1. CaNi2SiAs (I4mm), (100) surface, 7.9 Å film: GGA-PBEsol work function Φ 4.16 eV